According to HSE06 ΔSCF on r2SCAN+rVV10 geometries, a surface Hf atom (bonded to 6 O, and to Br of the adsorbate; 1.3 Å below the adsorbate-free surface's top heavy atom) beside reacted HBr (split into Br (on Hf) and H (on O)) on clean (1̄11)-oriented monoclinic HfO₂ surface (0.76 nm⁻² coverage) (remark: its lab check passed, but had no case like this; its calibration, in a metal, may not carry over; other products may be lower; less sure for a transition metal in a compound) has a Hf 4f7/2 core-level binding energy (CLBE, from the surface's pre-adsorption vacuum level, aligned to one measured peak) of 21.62 eV.